According to optB88-vdW//rev-vdW-DF2, SiHCl<sub>3</sub> on Si-terminated tetragonal MoSi<sub>2</sub>(112) with 16.9 preadsorbed F atoms per nm² (1.24 nm² cell) (remark: the same calculation in rev-vdW-DF2 missed its lab check on clean surfaces; the surface itself rearranges; may include a further rebuilding of the surface) has an energy of adsorption (negative = exothermic) of -0.53 eV and a change in adsorption energy relative to the clean surface (positive = weaker binding) of -0.03 eV. At the HSE06-D3//r2SCAN+rVV10 level, AlMe2F adsorbed on α-cristobalite SiO2(101) with 4.9 single silanols per nm² (coverage 0.61 per nm², intact) (remark: the same calculation in r2SCAN+rVV10 missed its lab check; counts from the monomer, though the vapour can be largely dimers) shows an adsorption energy, defined as E(adsorbate/surface) − E(surface) − E(free adsorbate) of -1.59 eV. According to rev-vdW-DF2//r2SCAN+rVV10, HCl on fluorinated α-Al<sub>2</sub>O<sub>3</sub>(0001) (5.1 terminal and 5.1 bridging F per nm²) (coverage 0.73 per nm², intact) (remark: not checked against measurements) has an adsorption energy, defined as E(adsorbate/surface) − E(surface) − E(free adsorbate) of -0.34 eV. At the HSE06-D3//r2SCAN+rVV10 level, SiMe3Cl adsorbed on amorphous HfO2 with 6.7 F per nm² (coverage 0.84 per nm², intact) (remark: not checked against measurements; one small patch, and a learned potential made the glass; the surface is metastable, as it has a lower form) shows an adsorption energy, defined as E(adsorbate/surface) − E(surface) − E(free adsorbate) of -1.12 eV. At the RPBE//rev-vdW-DF2 level, HI adsorbed on the Al/Ni-terminated NiAl(110) surface (remark: the same calculation in rev-vdW-DF2 missed its lab check; some starts fell apart, so it may be short-lived) shows an energy of adsorption (negative = exothermic) of 0.03 eV. According to r2SCAN+rVV10, AlCl3 adsorbate on dimerized Si0.5Ge0.5(100), 2×1 reconstruction, every dimer atom carrying exactly one Cl (molecular adsorbate, areal density 0.82 nm⁻²) (remark: not checked against measurements; one random arrangement of the alloy; counts from the monomer, though the vapour can be largely dimers) has an adsorption energy, defined as E(adsorbate/surface) − E(surface) − E(free adsorbate) of -0.62 eV. At the rev-vdW-DF2//r2SCAN+rVV10 level, SiH<sub>4</sub>/graphene (freestanding) (coverage 0.77 per nm², intact) (remark: not checked against measurements) shows an adsorption energy, defined as E(adsorbate/surface) − E(surface) − E(free adsorbate) of -0.21 eV. At the rev-vdW-DF2//r2SCAN+rVV10 level, the N<sub>2</sub>O/β-Ga<sub>2</sub>O<sub>3</sub>(010) adsorption system, bare surface (coverage 0.73 per nm², intact) (remark: the surface is metastable, as it has a lower form) shows an adsorption energy, defined as E(adsorbate/surface) − E(surface) − E(free adsorbate) of -0.52 eV. At the RPBE//rev-vdW-DF2 level, Al(N(CH3)2)2Cl adsorbed on Al/Ir-terminated IrAl(110) (remark: the same calculation in rev-vdW-DF2 missed its lab check) shows an energy of adsorption (negative = exothermic) of -1.32 eV and a formation energy (reference states: Al(s), CH<sub>4</sub>(g), NH<sub>3</sub>(g), HCl(g), H<sub>2</sub>(g)) of 1.87 eV. At the r2SCAN+rVV10//rev-vdW-DF2 level, CH<sub>3</sub>CH(CH<sub>3</sub>)OH adsorbed on Mo(110) in the presence of 1.7 preadsorbed ethylbenzene molecules per nm² (1.75 nm² cell, PhEt: ethylbenzene) (remark: the same calculation in rev-vdW-DF2 missed its lab check on clean surfaces; the search may have missed a lower arrangement of the layer) shows an energy of adsorption (negative = exothermic) of -0.93 eV. At the RPBE-D3//r2SCAN+rVV10 level, W(NtBu)2(NMe2)2 adsorbed on bare Ge(100), with buckled dimers (p(2×2)) (coverage 0.39 per nm², intact) (remark: the same calculation in r2SCAN+rVV10 missed its lab check) shows an adsorption energy, defined as E(adsorbate/surface) − E(surface) − E(free adsorbate) of -1.65 eV. At the RPBE-D3//r2SCAN+rVV10 level, atomic Br on m-ZrO<sub>2</sub>(-111) with 4.5 bridging OH per nm² (hydroxylated surface) (coverage 0.75 per nm²) (remark: not checked against measurements) shows an adsorption energy, defined as E(adsorbate/surface) − E(surface) − E(free adsorbate) of -0.96 eV and an E<sub>ads</sub> (vs. ½ Br<sub>2</sub>) of 0.16 eV. According to rev-vdW-DF2//r2SCAN+rVV10, NH2 adsorbed on Si(111), with one Cl on each top Si atom (coverage 0.87 per nm², intact) (remark: not checked against measurements; distant slab atoms move, so it may depend on the cell's size; at best metastable, as a reacted form is lower in r2SCAN+rVV10) has an adsorption energy, defined as E(adsorbate/surface) − E(surface) − E(free adsorbate) of -1.33 eV. According to HSE06-D3//r2SCAN+rVV10, CO<sub>2</sub> adsorbed on hydroxylated hexagonal La<sub>2</sub>O<sub>3</sub>(0001) with 10.0 OH per nm² (coverage 0.83 per nm², intact) (remark: not checked against measurements; one of several forms of this termination; the surface is metastable, as it has a lower form; a bond of the surface opens) has an adsorption energy, defined as E(adsorbate/surface) − E(surface) − E(free adsorbate) of -1.56 eV. According to r2SCAN+rVV10, ZrCl<sub>4</sub> on an isolated monolayer of MoS<sub>2</sub> (coverage 0.72 per nm², intact) (remark: not checked against measurements) has an adsorption energy, defined as E(adsorbate/surface) − E(surface) − E(free adsorbate) of -0.44 eV. At the optB88-vdW//rev-vdW-DF2 level, SiI<sub>2</sub>_ad on the CoSi(100) facet terminated by both Co and Si and already bearing O adatoms at an areal density of 7.7 nm⁻² (1.17 nm² cell) (remark: the same calculation in rev-vdW-DF2 missed its lab check on clean surfaces; the surface itself rearranges; the layer rearranges into a higher form than its reference, and a lower one may exist; the layer has a lower arrangement that the search missed) shows an energy of adsorption (negative = exothermic) of -3.13 eV. At the r2SCAN+rVV10 level, Rh(111) with adsorbed TaCl<sub>5</sub> and no other surface species or termination layer (coverage 1.01 per nm², intact) (remark: this method missed its lab check) shows an adsorption energy, defined as E(adsorbate/surface) − E(surface) − E(free adsorbate) of -3.58 eV. According to r2SCAN+rVV10, SiHCl<sub>3</sub> on the bare surface of amorphous InGaZnO<sub>4</sub> (coverage 0.86 per nm², intact) (remark: not checked against measurements; partly dissociated, with a bond stretched by over 18%; one small patch, and a learned potential made the glass; at best metastable, as a reacted form is lower in r2SCAN+rVV10) has an adsorption energy, defined as E(adsorbate/surface) − E(surface) − E(free adsorbate) of -1.42 eV. At the rev-vdW-DF2 level, the Al(N,N'-dimethylacetamidinate)(C<sub>2</sub>H<sub>5</sub>)<sub>2</sub> fragment on Al/Rh-terminated RhAl(110) (Me-amd: N,N'-dimethylacetamidinate) (remark: this method missed its lab check) shows an energy of adsorption (negative = exothermic) of -1.79 eV and an energy of formation from Al(s), CH<sub>4</sub>(g), NH<sub>3</sub>(g) and H<sub>2</sub>(g) of 4.35 eV. According to vdW-DF2, Ru(EtCp)2 adsorbed on TiN(111), with a full layer of O in the places of the next N, and H on one O in three (coverage 0.62 per nm², intact) (remark: not checked against measurements; an idealized termination) has an adsorption energy, defined as E(adsorbate/surface) − E(surface) − E(free adsorbate) of -1.00 eV. At the ωB97M-V//r2SCAN+rVV10 level, H<sub>2</sub>O adsorbed on the clean anatase TiO<sub>2</sub>(101) surface (coverage 0.86 per nm², intact) shows an adsorption energy, defined as E(adsorbate/surface) − E(surface) − E(free adsorbate) of -0.99 eV. According to r2SCAN+rVV10//rev-vdW-DF2, SiF4 adsorbed on Ni/Si-terminated NiSi(010) (axes b < a < c) (remark: the same calculation in rev-vdW-DF2 missed its lab check) has an energy of adsorption (negative = exothermic) of -0.27 eV and an E<sub>f</sub> [HF(g)/SiH<sub>4</sub>(g)/H<sub>2</sub>(g) reference] of -5.80 eV. According to r2SCAN+rVV10//rev-vdW-DF2, Al(CH3CH(CH2)CH3)2(CH3CH(CH3)O) adsorbed on Al-terminated γ-TiAl(110) (remark: the same calculation in rev-vdW-DF2 missed its lab check; some starts fell apart, so it may be short-lived; the slab's lower magnetic state isn't used) has an energy of adsorption (negative = exothermic) of -2.27 eV and an energy of formation from Al(s), CH<sub>4</sub>(g), H<sub>2</sub>O(g) and H<sub>2</sub>(g) of 5.10 eV. According to RPBE-D3//r2SCAN+rVV10, AlCl3 on a β-Si3N4(0001) substrate with OH and NH areal densities of 6.0 and 6.0 nm⁻², respectively (molecular adsorbate, areal density 0.67 nm⁻²) (remark: not checked against measurements; counts from the monomer, though the vapour can be largely dimers; the surface is metastable, as it has a lower form; a bond of the surface opens) has an adsorption energy, defined as E(adsorbate/surface) − E(surface) − E(free adsorbate) of -1.89 eV.